| crystal | space group | theory | energy above hull [meV/atom] | cohesive energy [eV/atom] | density [g/cm³] | formation energy with spin-orbit coupling [eV/atom] |
|---|---|---|---|---|---|---|
| UO₈H₇P₃ | #19 | r2SCAN | 109 | 4.42 | 3.42 | -1.550 |